Simulation summary

According to r2SCAN+rVV10, a free-standing Hf0.5Zr0.5O2 slab (parent phase: monoclinic P21/c, orientation: (110), cation layers: 8) (Hf and Zr alternating plane by plane, 3 surface O swapped for 2 F apiece on each side of a cell of area 38 Å²) (remark: not checked against measurements) has an effective co-ordination number of cation layer 1, counting inwards from the face whose vacuum level is higher of 5.6, an effective co-ordination number of cation layer 2, counting inwards from the face whose vacuum level is higher of 7.4, an effective co-ordination number of cation layer 3, counting inwards from the face whose vacuum level is higher of 6.7, an effective co-ordination number of cation layer 4, counting inwards from the face whose vacuum level is higher of 6.7, an effective co-ordination number of cation layer 5, counting inwards from the face whose vacuum level is higher of 6.7 and an effective co-ordination number of cation layer 6, counting inwards from the face whose vacuum level is higher of 6.7.

At the r2SCAN+rVV10 level, a free-standing HfO2 slab (parent phase: monoclinic P21/c, orientation: (010), cation layers: 6) (each surface carrying 1 added HCl per 26 Å²) (remark: not checked against measurements) shows a CN_eff (cation layer 1 from the surface, two-face average) of 6.1, a CN_eff (cation layer 2 from the surface, two-face average) of 6.7 and a CN_eff (cation layer 3 from the surface, two-face average) of 6.7.

According to r2SCAN+rVV10, an isolated slab with 3 metal-atom layers built from bulk ferroelectric Pca21 ZrO2 in the (110) orientation (polar axis along c, clean surfaces) (remark: not checked against measurements; the film left that phase as it relaxed, and what it became depends on the search) has a CN_eff (cation layer 1 from the surface, two-face average) of 4.9 and a CN_eff (cation layer 2 from the surface, two-face average) of 5.8.

According to r2SCAN+rVV10, a free-standing wurtzite (P6_3mc) AlN(0001) slab with 6 cation layers (adsorption of NH2⁻ at the positive polar face and H⁺ at the opposite face, each at an areal density of 4 per 33 Å², 2×2 cell) (remark: not checked against measurements) has an ECoN in cation layer 1 (numbered from the positive face of the polarization) of 4.0, an ECoN in cation layer 2 (numbered from the positive face of the polarization) of 4.0, an ECoN in cation layer 3 (numbered from the positive face of the polarization) of 4.0, an ECoN in cation layer 4 (numbered from the positive face of the polarization) of 4.0, an ECoN in cation layer 5 (numbered from the positive face of the polarization) of 4.0 and an ECoN in cation layer 6 (numbered from the positive face of the polarization) of 4.0.

At the r2SCAN+rVV10 level, free-standing TiO2 in the rutile structure (P42/mnm, (001) slab, thickness = 10 cation layers) (after in-plane lattice relaxation, areas referred to the as-cut slab, bare surfaces) (remark: not checked against measurements) shows a CN_eff (cation layer 1 from the surface, two-face average) of 3.9, a CN_eff (cation layer 2 from the surface, two-face average) of 4.8, a CN_eff (cation layer 3 from the surface, two-face average) of 5.2, a CN_eff (cation layer 4 from the surface, two-face average) of 5.4 and a CN_eff (cation layer 5 from the surface, two-face average) of 5.5.

At the r2SCAN+rVV10 level, free-standing rs-GaN(100) (bulk space group Fm-3m, thickness of 9 cation layers) (clean surface) (remark: not checked against measurements) shows a CN_eff (cation layer 1 from the surface, two-face average) of 5.0, a CN_eff (cation layer 2 from the surface, two-face average) of 6.0, a CN_eff (cation layer 3 from the surface, two-face average) of 6.0, a CN_eff (cation layer 4 from the surface, two-face average) of 6.0 and a CN_eff (cation layer 5 from the surface, two-face average) of 6.0.